Simulation summary

ωB97X-D3(BJ) predicts that the gas-phase ligand exchange SnH2(CH3)2 + SiH4 → SnH3(CH3) + SiH3CH3 has a length of the new tin–hydrogen bond in the first reaction product of 1.71 Å, a Sn-H Mayer BO (bond formed, product 1) of 0.95, a charge on Sn in the first product from Hirshfeld population analysis of 0.39 e, a length of the newly formed Si–C bond in the second product of 1.87 Å, a Si–C Mayer bond order in the second product (new bond) of 1.10 and a Si Hirshfeld charge (product 2) of 0.31 e.

ωB97X-D3(BJ) gives the bimolecular gas-phase exchange SnCl2 + SiH(CH3)3 → SnHCl + SiCl(CH3)3 a length of the new tin–hydrogen bond in the first reaction product of 1.77 Å, a Sn-H Mayer BO (bond formed, product 1) of 0.96, a charge on Sn in the first product from Hirshfeld population analysis of 0.39 e, a length of the newly formed Si–Cl bond in the second product of 2.08 Å, a Si–Cl Mayer bond order in the second product (new bond) of 1.09 and a Si Hirshfeld charge (product 2) of 0.39 e.